Computed values

MoGaO4 (Cmmm, orthorhombic) by MACE-MPA-0 (machine-learned potential) (remark: doubtful: it relaxed to a cell whose proportions differ from the given one's by over 8%; without LO-TO splitting) -> ω_max(Γ) 734 cm^-1
ordered Hg0.5Mg0.5Se0.25Te0.75 (P3m1, trigonal) by PET-OMat-S (machine-learned potential) (remark: without LO-TO splitting) -> ω_max(Γ) 260 cm^-1
MgZrPd2 (P4/mmm) by PET-MAD-S 1.6 (machine-learned potential) (remark: without LO-TO splitting) -> ω_max(Γ) 270 cm^-1
HfZrSi2 (P4/mmm), +2% uniaxial strain along [100] by GGA-PBEsol (remark: without LO-TO splitting) -> ω_max(Γ) 369 cm^-1
ordered CoIr2Ga0.5Al0.5 (P4/mmm, tetragonal) by GGA-PBEsol (remark: without LO-TO splitting) -> ω_max(Γ) 345 cm^-1
C5H4N2O2 (P21/m), at 4 GPa by PET-OMAD-S+D3(BJ) (machine-learned potential) (remark: without LO-TO splitting) -> ω_max(Γ) 3240 cm^-1
Sc4Al3N7 (R3m) by PET-OMAD-S (machine-learned potential) (remark: without LO-TO splitting) -> ω_max(Γ) 732 cm^-1
BaIrSiO6 (P312, trigonal) by SevenNet-l3i5 (machine-learned potential) (remark: without LO-TO splitting) -> ω_max(Γ) 698 cm^-1
Ti6IrNi (Pm-3, cubic) by SevenNet-l3i5 (machine-learned potential) (remark: without LO-TO splitting) -> ω_max(Γ) 294 cm^-1
YAgTeSe (P2/m) by PET-MAD-S 1.6 (machine-learned potential) (remark: without LO-TO splitting) -> ω_max(Γ) 192 cm^-1
Ti3CrC4 (R-3m) by SevenNet-0 (machine-learned potential) (remark: without LO-TO splitting) -> ω_max(Γ) 681 cm^-1
InMgTiCl6 (P312) by SevenNet-l3i5 (machine-learned potential) (remark: without LO-TO splitting) -> ω_max(Γ) 281 cm^-1